DFT results

| Crystal | Symmetry | Theory | Result |
|---|---|---|---|
| rhombohedral PbHg2Br3Cl3 | R3, no. 146 | a switching path (energies and Berry phases in r2SCAN+rVV10) | theoretical polarization switching field 15.7 MV/cm |
| PbLu2F8 | C2/m | a symmetry test for polarity (on r2SCAN's structure) | theoretical polarization switching field 0.0 MV/cm |
| orthorhombic Sb2AsF9 | Ama2, no. 40 | a switching path (energies and Berry phases in r2SCAN) | theoretical polarization switching field 25.7 MV/cm |
| monoclinic VO2(OH) | Cc, no. 9 | a switching path (energies and Berry phases in r2SCAN+D4) | theoretical polarization switching field 24.4 MV/cm |
| Bi4SnTe7 | P-3m1 | a switching path | theoretical polarization switching field 0.0 MV/cm |
| monoclinic KNdGeS4 | P21, no. 4 | a switching path (energies and Berry phases in r2SCAN) | theoretical polarization switching field 7.6 MV/cm |
| trigonal KNa2Nb3O9 | P3c1, no. 158 | a switching path (energies and Berry phases in r2SCAN+rVV10) | theoretical polarization switching field 3.1 MV/cm |
| orthorhombic LiZn2BS4 | Pmn21, no. 31 | a switching path (energies and Berry phases in r2SCAN) | theoretical polarization switching field 47.8 MV/cm |
| orthorhombic Na2LiAgTe2 | Pmc21, no. 26 | a switching path (energies and Berry phases in r2SCAN+rVV10) | theoretical polarization switching field 6.9 MV/cm |
| Hg3BrF5 | Cm | a switching path (energies and Berry phases in r2SCAN+D4) | theoretical polarization switching field 39.7 MV/cm |
| tetragonal H2O | P42nm, no. 102 | a switching path (energies and Berry phases in r2SCAN+rVV10) | theoretical polarization switching field 131.1 MV/cm |
| monoclinic K2PbSnO3 | P21, no. 4 | a switching path (energies and Berry phases in PBEsol) | theoretical polarization switching field 35.0 MV/cm |
| rhombohedral Na2TiMo3O12 | R3, no. 146 | a switching path (energies and Berry phases in r2SCAN) | theoretical polarization switching field 10.4 MV/cm |
| triclinic Cs2Ni(NO3)4 | P-1, no. 2 | a symmetry test for polarity (on r2SCAN+U's structure) | theoretical polarization switching field 0.0 MV/cm |
| rhombohedral SrNb2O6 | R3, no. 146 | a switching path (energies and Berry phases in r2SCAN) | theoretical polarization switching field 2.5 MV/cm |
| orthorhombic NbI2Cl3 | Pmmn, no. 59 | a symmetry test for polarity (on r2SCAN+rVV10's structure) | theoretical polarization switching field 0.0 MV/cm |
| triclinic Sb2S6O21 | P-1, no. 2 | a symmetry test for polarity (on r2SCAN+rVV10's structure) | theoretical polarization switching field 0.0 MV/cm; ideal switching-to-depolarizing field ratio E_sw/E_dep (E_dep = P/ε_0) 0.0 %; ferroelectric well depth as a proportion of the switching energy barrier 0.0 % |
| orthorhombic InO(OH) | Pmn21, no. 31 | a switching path (energies and Berry phases in r2SCAN+rVV10) | theoretical polarization switching field 25.0 MV/cm |
| AgTmS2 | I41md | a switching path (energies and Berry phases in r2SCAN+rVV10) | theoretical polarization switching field 2.9 MV/cm |
| monoclinic CsLaGeTe4 | P21, no. 4 | a switching path (energies and Berry phases in r2SCAN+rVV10) | theoretical polarization switching field 8.7 MV/cm |
| TaVO5 | Pnma | a symmetry test for polarity (on r2SCAN's structure) | theoretical polarization switching field 0.0 MV/cm |
| monoclinic NbOBrCl | C2, no. 5 | a switching path (energies and Berry phases in r2SCAN+rVV10) | theoretical polarization switching field 1.2 MV/cm |
| rhombohedral Sb2Se3 | - | a symmetry test for polarity (on r2SCAN+rVV10's structure) | theoretical polarization switching field 0.0 MV/cm |
| orthorhombic Li3GaSiO5 | Pna21, no. 33 | a switching path (energies and Berry phases in r2SCAN) | theoretical polarization switching field 40.3 MV/cm |